Computed values

compound  space group  system  theory  optical absorption threshold at 10 per micron [eV]  spectral reflectance at 589 nm [%]  refractive index at 589 nm  k (589 nm)  refractive index at 193 nm  k (193 nm)  lab value
Li2BaSiO4  I-42m  (100) in-plane biaxial strain of +1%  evGW@r²SCAN  8.928  5.898  1.641  0.000  1.782  0.000  -
antifluorite Mg2Ge  Fm-3m  -  HSE06 hybrid DFT  2.309  41.80  4.654  0.138  0.679  2.347  refractive index = 3.9 (at 550 nm, approximate value)
chalcopyrite CuBSe2  I-42d  +1% biaxial strain in the (100) plane  HSE06 hybrid DFT  3.597  23.13  2.853  0.000  2.063  1.734  -
ZnV2O6  C2  -  HSE06 hybrid DFT  4.376  14.57  2.235  0.000  2.608  1.400  -
Al3GaO4  C2  (001) in-plane biaxial strain of -1%  HSE06 hybrid DFT  3.644  11.09  1.998  0.000  1.767  0.681  -
Ag2CaSiS4  Pmn21  (001) in-plane biaxial strain of +3%  TASK  4.257  14.28  2.215  0.000  2.228  1.085  -
CaSiF6  R-3  +2% uniaxial strain along [0001], other dimensions held  HSE06 hybrid DFT  10.94  1.650  1.295  0.000  1.331  0.000  -
RhBiSe  P213  at 1.5 GPa  DFT (PBEsol)  0.891  53.32  3.975  3.051  1.589  1.702  -
InSeCl  Pmmn  fixed ScSeCl cell  MS1  2.996  21.05  2.694  0.056  2.353  1.483  -
SiSe2  Ibam  -  DFT-LDA  3.133  20.02  2.619  0.002  2.242  1.881  -
Hf2ZrS5Se  P3m1  -  MN15-L  2.186  34.08  3.780  0.298  2.432  1.648  -
HfSn4S4Se6  P3m1  -  optPBE-vdW  1.733  36.10  3.779  0.904  1.407  2.387  -
Sr3Pb5O8  I4mm  fixed Ba3Pb5O8 cell  r2SCAN meta-GGA  2.866  20.39  2.647  0.000  1.589  1.454  -
HfTiFe3As2  R3m  -  revTPSS  1.143  53.62  4.639  2.864  2.049  2.387  -
Ga2ScB2N5  R3m  -  DFT (PBEsol)  3.423  21.34  2.717  0.000  2.601  1.082  -
LiCu3ZrTe4  P-43m  [001], [110] shear strain component = +3.6%  HSE03  2.653  27.77  3.228  0.000  1.879  1.361  -
Rb2SnH5F  I4mm  +1.5% strain applied along the [100] axis  r2SCAN meta-GGA  5.001  7.259  1.738  0.000  2.235  0.812  -
LiBSe2  I-42d  -0.5% strain applied along the [001] axis  r2SCAN meta-GGA  4.175  19.88  2.609  0.000  2.576  2.472  -
LuCuO3  Pbcm  -  sX-LDA  3.168  20.26  2.637  0.000  1.595  0.566  -
MgZn5S6  C222  uniaxially strained by -3% along [001], zero transverse strain  evGW0@PBEsol  5.108  15.14  2.274  0.000  3.026  0.811  -
wolframite-type GaTaO4  -  -  r2SCAN meta-GGA  4.648  14.58  2.236  0.000  2.079  1.282  -
CN2OSe2  P212121  -  HSE06+D3(BJ)  2.478  19.07  2.551  0.003  2.212  1.095  -
Cu2CoI4  Fmm2  +2.25% biaxial strain in (001), no Poisson relaxation  HSE06 hybrid DFT  2.722  16.91  2.397  0.000  2.398  0.667  -
SrPbMgH6  P3m1  [0001], [1-100] shear strain component = +1.2%  r2SCAN meta-GGA  3.219  22.45  2.801  0.000  1.461  1.537  -